crystal & space group & system & theory & remark & result \\
\hline
O vacancy holding one H in amorphous In-W oxide (In:W = 5:1) & - & - & HSE06 (relaxed in HSE06) & a learned potential made the glass; not checked against measurements; in r2SCAN it would probably ionise first at some sites & σ(Em,min) over sites, metal-bound H → OH, q = +1 0.28 eV; standard deviation of the easiest single hop's barrier height over sites, for H hopping from metal to metal in charge state +1 0.71 eV \\
diamond cubic Si & Fd-3m & Au on Si's site next to interstitial Li, charge 0, spin 1, about C3v symmetry, nucleus: Li with 9 Si at 2.47 to 2.76 Å and 1 Au at 2.48 Å, part of the defect, 2.48 Å from the atom with the most spin & PBEsol on HSE06 geometries & the ground state is unsure & ⁷Li isotropic hyperfine coupling constant -0.67 MHz; anisotropic ⁷Li hyperfine constant b (A∥ = a + 2b) 0.13 MHz; ⁷Li quadrupolar coupling constant CQ 0.13 MHz; atomic spin population (Voronoi partitioning) 0.031 electrons \\
single hydrogen atom in place of Ni in the top plane of the ferromagnetic Ni (111) surface & - & H sits at the side of the vacancy, whose formation is included & rev-vdW-DF2 & metastable, as the impurity lies lower away from the site & signed vertical distance of H above the clean slab's top atoms 0.99 Å; shift of H from its lattice site 2.04 Å; closest hydrogen–nickel contact distance 1.62 Å; H Bader charge -0.20 e; ΔM_slab -0.9 μB; maximum relaxation distance of any host atom 0.04 Å \\
protonolysis reaction GeCl3NH2(g) + NH3(g) → GeCl2(NH2)2(g) + HCl(g) & - & - & transition-state theory with Eckart tunneling on PW6B95-D3(BJ)//ωB97X-D3(BJ) & the same calculation in ωB97M-V missed its lab check on rates & log10 rate constant (cm3 molecule-1 s-1, 100 °C, high-P limit) -19.9; log10 rate constant (cm3 molecule-1 s-1, 200 °C, high-P limit) -18.7; log10 rate constant (cm3 molecule-1 s-1, 300 °C, high-P limit) -17.8; log10 rate constant (cm3 molecule-1 s-1, 400 °C, high-P limit) -17.3 \\
Hf0.5Zr0.5O2:(Sc,P) in the polar Pca2₁ phase, on 6.25% and 6.25% of cation sites respectively & - & stress-free, one quasi-random Hf14Zr14Sc2P2O64 cell & HSE06 on r2SCAN+rVV10 geometries & not checked against measurements & theoretical bandgap energy (counting any defect levels) 5.40 eV \\
La + Pb system (two neutral atoms in free space) & - & lowest electronic state found, the interaction energy over the bare nuclei's repulsion & scalar-relativistic r2SCAN & not checked against measurements; r2SCAN's free La atom has a configuration that isn't the lowest in CCSD(T); lacks spin-orbit coupling, which matters here & screening function at an interatomic distance of 2 Å 0.000208; screening function at an interatomic distance of 2.2 Å 6.02e-05; screening function at an interatomic distance of 2.4 Å -2.33e-05; screening function at an interatomic distance of 2.6 Å -6.34e-05 \\
β-Si3N4(0001) with 6.0 NH2/nm² and 6.0 NH/nm² & - & gain peak (mostly the symmetric N-H stretch of weakly hydrogen-bonded NH2 bonded to Si) in the infrared difference spectrum (after less before, reacting groups only, field normal to the surface, 20 cm-1 line width) of the step N-H* + HfI4 → N-HfI3* + HI, 1.5 nm² cell & r2SCAN+rVV10 & not checked against measurements; the product may have lower forms & IR intensity increase ΔI per cell, as one line of the same peak height 27 km/mol \\
monoclinic HfO2 & P21/c & Lu on Hf's site next to Ti on Hf's site, charge 0, spin 1/2, about C1 symmetry, nucleus: Ti with 7 O at 1.82 to 2.24 Å, part of the defect, 2.08 Å from the atom with the most spin & DD-PBE0 on HSE06 geometries & transition-metal guests' couplings missed their lab check; much of the isotropic part may be the PAW potential's error; the orbital term is left out, and may be large & isotropic part of the ⁴⁷Ti hyperfine tensor 3.15 MHz \\